When SiO2 (I4_1/amd, No. 141) (at 4 GPa) is calculated with DFT-r2SCAN (remark: doubtful: it includes the strain energy of another functional's geometry), the enthalpy relative to the P41212 structure is 90.90 meV/atom.
We ran DFT-PBEsol on α-quartz-type CO2 (at 4 GPa) and found that its enthalpy relative to the P41212 structure is 72.01 meV/atom.